Computed values

Ba3Al2Te6 in C2/c; r²SCAN+rVV10; computed VBM–CBM gap 2.1 eV
ScZrGa in No. 194; r2SCAN; real part of the dielectric function at 633 nm 2.3; Im(ε) at 633 nm 18
Np2Ir3Zn in No. 166, 237Np Mössbauer resonance; r2SCAN; Np IS vs. NpAl2 -10 mm/s
ScPd4 in No. 74; r2SCAN; real part of the dielectric function at 633 nm -0.53; Im(ε) at 633 nm 27